DFT results

At the SevenNet-0 (machine-learned potential) level, CMn₂ in P3̄m1 shows a single-crystal elastic constant C44 of 84.10 GPa, a ν_H of 0.353, a polycrystalline longitudinal sound velocity of 7.293 km/s, an aggregate shear-wave velocity V_S of 3.479 km/s and a θ_D from the mean sound velocity of 536.1 K.

According to HSE06, Sr6SnSiNF in F-43m has a single-crystal elastic constant C44 of 34.25 GPa, a ν_H of 0.175, a polycrystalline longitudinal sound velocity of 4.521 km/s, an aggregate shear-wave velocity V_S of 2.838 km/s and a θ_D from the mean sound velocity of 307.9 K.

At the SevenNet-l3i5 (machine-learned potential) level, MgSnZn4O6 in P3 shows a single-crystal elastic constant C44 of 27.90 GPa, a ν_H of 0.350, a polycrystalline longitudinal sound velocity of 5.187 km/s, an aggregate shear-wave velocity V_S of 2.489 km/s and a θ_D from the mean sound velocity of 349.9 K.

At the SevenNet-0 (machine-learned potential) level, MoMgN₂ in R3̄m (on the lattice of MgTiN2) shows a single-crystal elastic constant C44 of 101.6 GPa, a ν_H of 0.375, a polycrystalline longitudinal sound velocity of 7.987 km/s, an aggregate shear-wave velocity V_S of 3.568 km/s and a θ_D from the mean sound velocity of 557.2 K.

At the PBEsol level, IrReMoGe in F4̄3m (on the lattice of MoMnIrGe) shows a single-crystal elastic constant C44 of 51.24 GPa and a ν_H of 0.467.

At the SevenNet-l3i5 (machine-learned potential) level, Ni5GaP in P4/mmm shows a single-crystal elastic constant C44 of 73.90 GPa, a ν_H of 0.352, a polycrystalline longitudinal sound velocity of 5.791 km/s, an aggregate shear-wave velocity V_S of 2.765 km/s and a θ_D from the mean sound velocity of 409.4 K.

According to PET-OMat-S (machine-learned potential), BAl₃SbAs₃ in P3m1 has a single-crystal elastic constant C44 of 31.32 GPa, a ν_H of 0.288, an estimated Vickers hardness (empirical correlation) of 4.969 GPa, a polycrystalline longitudinal sound velocity of 5.253 km/s, an aggregate shear-wave velocity V_S of 2.864 km/s and a θ_D from the mean sound velocity of 336.0 K.

According to Stillinger-Weber (force field), CdHgTe₂ in P6₃mc has a single-crystal elastic constant C44 of 15.42 GPa, a ν_H of 0.323, a polycrystalline longitudinal sound velocity of 3.059 km/s, an aggregate shear-wave velocity V_S of 1.566 km/s and a θ_D from the mean sound velocity of 161.4 K.